Simulation summary

Task: estimate the PBEsol (partly with r2SCAN force constants) + T-matrix and Boltzmann transport result for the carbon monovacancy (V_C) in 3C-SiC (q = +2, defect density 1×10²⁰ cm⁻³, without phonon-carrier scattering) (remark: the same calculation in r2SCAN missed its lab check on dopants that give free carriers; the defect's scattering is probably a little low; may not be converged in the phonon mesh; from a small supercell, whose images affect the defect strongly; a lower structure may have been missed; this charge state may not be the stable one).
Answer: lattice thermal conductivity suppression (1 − κL/κL,0) at 300 K 57 % and extra thermal resistivity at T = 300 K 2.7 m K/kW